Simulation summary

* Na₂LiFeH₆ in Fm3̄m: GGA-PBEsol ΔH_f -0.21 eV atom⁻¹
* MoPt2-type VPt₂: GGA-PBEsol electronic DOS in a window of about ±0.2 eV centered on the Fermi energy 0.682 states/eV per atom, mean Fermi speed 4.666 10⁵ m/s, Hill-averaged shear modulus G_H 133.7 GPa, Young's modulus (Voigt–Reuss–Hill average) 345.9 GPa, ν_VRH 0.293, aggregate compressional wave velocity V_P 5.151 km/s
* Sc₆PSb₅ in C2/m, with the lattice vectors of Sc₆PAs₅: BEEF-vdW electronic DOS in a window of about ±0.4 eV centered on the Fermi energy 0.217 states/eV per atom
* WP₄ in C2/c: GGA-PBEsol mean atomic volume 16.0 Å³/atom
* Pb₃ZnSSe₃ in Cm, with the lattice vectors of Pb₃CdSSe₃: DFT-LDA calculated band-gap energy 0.64 eV
* Mg₂AgF₅ in Cmcm, biaxially strained by +2% in the (001) plane: HSE longest Ag–neighbour distance in the first coordination sphere 2.458 Å, strain perpendicular to the (001) plane -1.577 %
* In5GaSe6 in Cm, +2% biaxial strain in the (001) plane, other dimensions held: HSE06+D3 calculated smallest direct gap 0.950 eV, strain energy E_s 6.429 meV per atom, average in-plane stress (tensile positive) 1.712 GPa
* MgMn₂Cl₆ in C2/m: optB86b-vdW+U (remark: not the ground state) maximum spin magnetic moment on a single atom 4.612 Bohr magnetons
* TiMnCo4 in F-43m: GGA-PBEsol aggregate compressional wave velocity V_P 6.207 km/s, v_t (polycrystal) 3.369 km/s, Θ_D (elastic) 494.1 K
* SrGeP2O8 in C2/m: AM05 (remark: doubtful: it includes the strain energy of another functional's geometry) ΔH_f -2.34 eV atom⁻¹
* Cu4Hf2Te5S in Cm: SCAN+rVV10 (remark: doubtful: it includes the strain energy of another functional's geometry) ΔH_f -0.59 eV atom⁻¹
* Na₂CoF₂Cl₂ in C2/m, all spins aligned parallel: HSE magnetization M 0.43 μB/atom
* C₂H₆IBi in Pbca: optB88-vdW mean atomic volume 15.6 Å³/atom
* In₄PbGe₃Te₄ in Pm, biaxially strained by +1.5% in the (001) plane: HSE06+D3(BJ) strain energy E_s 2.393 meV per atom, average in-plane stress (tensile positive) 0.877 GPa
* γ-InSe in R3m, under biaxial strain of +2.4% in the (101̄0) plane, other dimensions fixed: evGW0@r2SCAN calculated smallest direct gap 1.409 eV [expt.: unstrained InSe (rhombohedral, R3m): smallest direct gap = 1.35 eV]
* YLuBi in P4/nmm: DFT-LDA (remark: doubtful: it includes the strain energy of another functional's geometry) ΔH_f -0.67 eV atom⁻¹